F₆GaNi (space group R-3, #148), element: Ni
functional: PBEsol+U+V (U and V by linear response)
highest PBEsol+U+V on-site magnetic moment: 2.17 μ_B

RbCoF3 (space group Pm-3m)
functional: PBEsol+U+V (U and V by linear response)
highest PBEsol+U+V on-site magnetic moment: 2.63 μ_B

FeO₇S₂ (space group C2, #5)
functional: PBEsol+U+V (U and V by linear response)
highest PBEsol+U+V on-site magnetic moment: 3.48 μ_B

CsTiVF6 (space group Imma), element: V
functional: PBEsol+U+V (U and V by linear response)
highest PBEsol+U+V on-site magnetic moment: 2.23 μ_B

spinel dicobalt silicate, element: Co
functional: PBEsol+U+V (U and V by linear response)
highest PBEsol+U+V on-site magnetic moment: 2.62 μ_B

AgCl₆FeRb₂ (space group I4/m, #87), element: Fe
functional: PBEsol+U+V (U and V by linear response)
highest PBEsol+U+V on-site magnetic moment: 3.94 μ_B

CoLi₃O₄ (space group Cmmm, #65), element: Co
functional: PBEsol+U+V (U and V by linear response)
highest PBEsol+U+V on-site magnetic moment: 1.58 μ_B

NaFeO₂ (sodium ferrite) (space group P4₁2₁2, #92), element: Fe
functional: PBEsol+U+V (U and V by linear response)
highest PBEsol+U+V on-site magnetic moment: 3.61 μ_B

Fe3VO6 (space group Pna21), element: Fe
functional: PBEsol+U+V (U and V by linear response)
highest PBEsol+U+V on-site magnetic moment: 3.84 μ_B

TiVF6 (space group P312), element: V
functional: PBEsol+U+V (U and V by linear response)
highest PBEsol+U+V on-site magnetic moment: 2.24 μ_B

CaCl₆MnNa₂ (space group R-3, #148), element: Mn
functional: PBEsol+U+V (U and V by linear response)
highest PBEsol+U+V on-site magnetic moment: 4.53 μ_B

W2MoO6 (space group P42/mnm), element: W
functional: PBEsol+U+V (U and V by linear response)
highest PBEsol+U+V on-site magnetic moment: 1.72 μ_B

Al₃Li₅O₁₀V₂ (space group C2/m, #12), element: V
functional: PBEsol+U+V (U and V by linear response)
highest PBEsol+U+V on-site magnetic moment: 1.53 μ_B

F₆FeMgRb₂ (space group I4/mmm, #139), element: Fe
functional: PBEsol+U+V (U and V by linear response)
highest PBEsol+U+V on-site magnetic moment: 3.40 μ_B

Cr₂O₅V (space group P-1, #2), element: Cr
functional: PBEsol+U+V (U and V by linear response)
highest PBEsol+U+V on-site magnetic moment: 2.50 μ_B

CuF₇TiTl (space group P-1, #2), element: Cu
functional: PBEsol+U+V (U and V by linear response)
highest PBEsol+U+V on-site magnetic moment: 0.79 μ_B

Cl₅MnRb₂ (space group P4/mmm, #123), element: Mn
functional: PBEsol+U+V (U and V by linear response)
highest PBEsol+U+V on-site magnetic moment: 3.95 μ_B

FeCl₃ (iron trichloride) (space group R-3c, #167), element: Fe
functional: PBEsol+U+V (U and V by linear response)
highest PBEsol+U+V on-site magnetic moment: 3.96 μ_B

CrO₂Sr (space group P4/mmm, #123), element: Cr
functional: PBEsol+U+V (U and V by linear response)
highest PBEsol+U+V on-site magnetic moment: 2.95 μ_B

Cl₈CoLi₅ (space group Immm, #71), element: Co
functional: PBEsol+U+V (U and V by linear response)
highest PBEsol+U+V on-site magnetic moment: 2.92 μ_B

CoNaO₆SiV (space group C2, #5), element: Co
functional: PBEsol+U+V (U and V by linear response)
highest PBEsol+U+V on-site magnetic moment: 2.62 μ_B

inverse spinel CuFe2O4 (space group Imma), element: Fe
functional: PBEsol+U+V (U and V by linear response)
highest PBEsol+U+V on-site magnetic moment: 3.88 μ_B

RhTeCl (space group C2/m), element: Rh
functional: PBEsol+U+V (U and V by linear response)
highest PBEsol+U+V on-site magnetic moment: 0.00 μ_B

CrBO₃ (chromium orthoborate) (space group R-3c, #167)
functional: PBEsol+U+V (U and V by linear response)
highest PBEsol+U+V on-site magnetic moment: 2.53 μ_B